Calculated properties

Crystal; Case; Theory; Remark; Result
the gas-phase silylation HfF4 + SiH4 → Hf(SiH3)F3 + HF; -; PW6B95-D3(BJ)//ωB97X-D3(BJ); not checked against measurements; ΔH_rxn at 298 K 215.8 kJ mol⁻¹
gas-phase reaction H2O + Si(NH2)4 → NH3 + Si(OH)(NH2)3; "second reactant: a molecular model of an amino group; surface modeled: silicon nitride"; PW6B95-D3(BJ)//ωB97X-D3(BJ); not checked against measurements; ΔH_rxn at 298 K -45.6 kJ mol⁻¹
gas-phase reaction H2 → 2 H; -; RPBE//PBE0-D3(BJ); not checked against measurements; enthalpy of reaction at 298 K 419.0 kJ mol⁻¹
gas-phase reaction B(NHtBu)3 → B(NH2)(NHtBu)2 + Me2C=CH2; -; PBE0-D3(BJ); not checked against measurements; "enthalpy of reaction at 298 K 62.5 kJ mol⁻¹; reaction entropy at a temperature of 298 K and a pressure of 1 bar 209 J/(mol K)"
gas-phase reaction ZrCp(OiPr)3 → ZrCpH(OiPr)2 + Me2CO; -; r2SCAN-D4//PBE0-D3(BJ); not checked against measurements; enthalpy of reaction at 298 K 205.4 kJ mol⁻¹
gas-phase reaction Ta(OMe)5 → TaH(OMe)4 + HCHO; -; r2SCAN-D4//PBE0-D3(BJ); not checked against measurements; enthalpy of reaction at 298 K 223.4 kJ mol⁻¹
bimolecular gas-phase abstraction step H + SiHF₃ → SiF₃ + H₂; -; PW6B95-D3(BJ)//ωB97X-D3(BJ); -; ΔH_rxn at 298 K -18.7 kJ mol⁻¹
the gas-phase silylation Al(CH3)2Cl + SiHCl3 → Al(SiCl3)(CH3)2 + HCl; -; CCSD(T)//ωB97X-D3(BJ); not checked against measurements; ΔH_rxn at 298 K 160.1 kJ mol⁻¹